Mn in place of Ti paired with a vacancy of O at the head-to-tail 90° domain wall on (101) in tetragonal PbTiO3, q = 0, defect at (0.5, 0.5, 0.5)/(0.5, 0.5, 0) of the non-polar parent cell, 89 Å² of wall plane per defect / r2SCAN+rVV10 / shortest bond of Mn (at its best place at the wall): 1.99 Å / Bader charge of Mn (at its best place at the wall): 1.52 e / magnetic moment of Mn (at its best place at the wall): 4.33 μB / shortest bond of Mn (in its preferred domain): 2.00 Å / Bader charge of Mn (in its preferred domain): 1.47 e / magnetic moment of Mn (in its preferred domain): 4.35 μB